{"compound": "Pt3Ga", "space_group": "Imma", "method": "DFT (PBE)", "net magnetic moment [μB/atom]": 0.00}
{"compound": "Na₂MnH₂O", "space_group": "Cc", "method": "HSE06 hybrid DFT", "net magnetic moment [μB/atom]": 0.00}
{"compound": "Ra₂CuTeO₆", "space_group": "I4/mmm", "method": "r2SCAN meta-GGA", "net magnetic moment [μB/atom]": 0.00}
{"compound": "cubic double perovskite Sr₂MnMoO₆", "space_group": "Fm-3m", "method": "HSE06 hybrid DFT", "net magnetic moment [μB/atom]": 0.00}
{"compound": "MgNi₂H₃", "space_group": "I4/mmm", "method": "DFT (PBE)", "net magnetic moment [μB/atom]": 0.00}
{"compound": "Sr2FeCrO6", "space_group": "I4mm", "method": "r2SCAN+U", "net magnetic moment [μB/atom]": 0.60}
{"compound": "Nb3VO6", "space_group": "R-3", "method": "DFT (PBE)", "net magnetic moment [μB/atom]": 0.10}
{"compound": "Lu₇Pt₄Ge₆", "space_group": "Fmmm", "method": "r2SCAN meta-GGA", "net magnetic moment [μB/atom]": 0.00}
{"compound": "CsSbF₆ (cesium hexafluoroantimonate)", "space_group": "R-3", "method": "r2SCAN meta-GGA", "net magnetic moment [μB/atom]": 0.00}
{"compound": "PtGeTe", "space_group": "Pca2₁", "method": "r2SCAN meta-GGA", "net magnetic moment [μB/atom]": 0.00}
{"compound": "MnWO₄ (manganese tungstate)", "space_group": "F-43m", "method": "HSE06 hybrid DFT", "net magnetic moment [μB/atom]": 0.00}
{"compound": "RbRuBrF₅", "space_group": "Amm2", "method": "r2SCAN+rVV10", "net magnetic moment [μB/atom]": 0.00}